## rhombohedral GeTe, Zn<sub>Ge</sub> center, under the most favourable growth conditions for the dopant, Δμ_Zn = -1.07 eV and Δμ_Ge = -0.08 eV relative to the elemental phases
r2SCAN+rVV10 with HSE06 band edges results
remark: not checked against measurements
energy of formation for net charge 0 with the electron chemical potential at the VBM: 0.60 eV
defect formation enthalpy with the Fermi energy at midgap: 0.60 eV

## the gas-phase dissociation InMe(NHMe)⁻ → InMe⁻ + NHMe
ωB97M-V//ωB97X-D3(BJ) results
remark: not checked against measurements
dissociation energy D_0: 2.72 eV

## zinc-blende AlP, Cl<sub>P</sub> center
r2SCAN with HSE06 band edges results
remark: such peaks were too low in GaN
E<sub>em</sub> (radiative h⁺ capture, initial charge +1): 1.74 eV

## amorphous In-Ga-Zn oxide (In:Ga:Zn = 1:3:2), 11 O atoms (those within 4 Å of the defect) at interstitial H (charge -1; as H on metal; nearest metals Zn at 1.8 Å, In at 1.9 Å, Ga at 2.7 Å, In at 3.2 Å and Ga at 3.2 Å)
DFT (r2SCAN) results
remark: not checked against measurements; a learned potential made the glass; usually not the lowest form at this charge; without the cell's charged background, about 0.2 eV higher per unit of positive charge
average initial-state O 1s core-level binding energy shift relative to the same atoms in the defect-free structure: -0.08 eV

## C impurity at the bcc-Mo Σ19(116)[1-10] STGB, areal solute density 1/0.61 nm⁻²
DFT-PBEsol results
remark: only its sign in r2SCAN was checked against measurements
ΔW<sub>sep</sub> per solute atom (Rice-Wang), as-cleaved solute site, negative for embrittlement: 0.19 eV

## amorphous InGaZnO4 of low density (5.53 g/cm³), O atom (bonded to 2 In and 2 Zn; 3.26 Å from the defect) at an O vacancy (charge 0; the missing O was bonded to 2 In and 2 Ga; nearest metals Ga at 1.7 Å, In at 1.8 Å, In at 2.4 Å, Ga at 2.5 Å and In at 3.3 Å)
DFT (r2SCAN) results
remark: such values missed their lab check; a learned potential made the glass
electric quadrupole coupling constant C_Q of the O-17 nucleus: 2.86 MHz
quadrupole asymmetry parameter η: 0.64

## bare TiN(100), surface Ti atom (bonded to 5 N, and to O of the adsorbate; 0.1 Å above the adsorbate-free surface's top heavy atom) beside intact adsorbed benzaldehyde, coverage 0.86 per nm²
r2SCAN on r2SCAN+rVV10 geometries results
ground-state partial charge on Ti from Bader analysis: 2.00 e
atoms-in-molecules (AIM) charge on Ti with the core vacancy present and its charge counted: 1.63 e

## substrate-free ZrO<sub>2</sub> film 6 cation layers thick, cut parallel to the (100) plane of the monoclinic P21/c crystal, with 1 adsorbed HF per face in a 28 Å² surface unit cell
HSE06 on r2SCAN+rVV10 geometries results
remark: not checked against measurements
surface energy per unit area (mean of both faces, relative to the crystal and free HF at 0 K): 0.40 J m-2
total energy referenced to the bulk monoclinic (P21/c) crystal and isolated HF molecules at T = 0 K: 116.2 meV per cation
ΔE<sub>ads</sub> per HF vs. the bare slab (exothermic if negative): -2.110 eV

## SiO<sub>2</sub>/GaN system (polar GaN orientations), Si atom (bonded to 4 O at 1.57 to 1.81 Å; 2.9 Å from the defect's centre; 2.5 Å into the amorphous SiO2 from the interface at the Ga face (0001) of GaN) at an O vacancy (charge +2; 1.2 Å into the amorphous SiO2 from the interface at the Ga face (0001) of GaN) in a stack
r2SCAN ΔSCF on HSE06 geometries results
remark: atoms' shifts narrowly missed their lab check; one small model of the interface; atoms move off their sites; the frozen core made Si's shifts 12% too large in test molecules
ΔE<sub>B</sub>(Si 2p) relative to the same atom in the defect-free system: 2.01 eV

## polar orthorhombic Hf<sub>0.5</sub>Zr<sub>0.5</sub>O<sub>2</sub> (space group 29) with cation-site Ga at 6.25% and compensating O vacancies on 1.56% of the O sublattice, film orientation (001), -2% biaxial strain, Hf<sub>15</sub>Zr<sub>15</sub>Ga<sub>2</sub>O<sub>63</sub> simulation cell, one quasi-random structure
DFT (LDA) results
remark: not checked against measurements
a-axis lattice parameter: 5.082 Å
lattice parameter b: 4.886 Å
lattice parameter c: 5.081 Å

## dissociation of adsorbed AlCl3F into AlCl2F* and Cl* on Al-terminated RuAl(100)
rev-vdW-DF2 results
remark: this method puts whole depositions too far uphill
reaction energy with each species adsorbed separately: 0.06 eV

## isolated neutral P–Mo atom pair, projectile: P, target: Mo at rest, energy: lab frame, scattering: classical, potential: repulsive part, state: lowest found
scalar-relativistic r2SCAN results
remark: not checked against measurements
nuclear stopping cross-section ε<sub>n</sub> at an incident energy of 132 eV: 186 eV Å²
nuclear stopping cross-section ε<sub>n</sub> at an incident energy of 397 eV: 339 eV Å²
nuclear stopping cross-section ε<sub>n</sub> at an incident energy of 1323 eV: 557 eV Å²
nuclear stopping cross-section ε<sub>n</sub> at an incident energy of 3968 eV: 802 eV Å²